ZnKSeF (P4/nmm) was studied in r2SCAN+rVV10, where its crystallographic density Dx equals 4.05 g cm⁻³ and its energy of cohesion equals 3.17 eV atom⁻¹.
Within r2SCAN+rVV10, BeSc3B4C (P-6) is found to have a magnetic moment per atom of 0.00 μ_B/atom.
Within DFT (PBE), Th3PN3 (P63mc) is found to have a heat of formation of -1.58 eV atom⁻¹.
Nb2Ba3RaO9 (P321) was studied in DFT (r2SCAN), where its crystallographic density Dx equals 6.27 g cm⁻³ and its energy of cohesion equals 6.16 eV atom⁻¹.
V3CrO4 (Fmm2) was studied in r2SCAN+rVV10 (remark: the magnetic order is undecided), where its magnetic moment per atom equals 0.00 μ_B/atom.
When CaSO4 (Cmcm) is measured, the formation enthalpy is -1434.1 kJ/mol (298 K, insoluble form). CaSO4 (Cmcm) was studied in DFT (PBE), where its heat of formation equals -2.16 eV atom⁻¹.
Within DFT (r2SCAN), elpasolite Cs2NaBiF6 (Fm-3m) is found to have a G of 19.4 GPa and an E-modulus of 50 GPa.
Au2SrO4 (I41/a) was studied in DFT (PBE), where its theoretical energy gap equals 1.56 eV.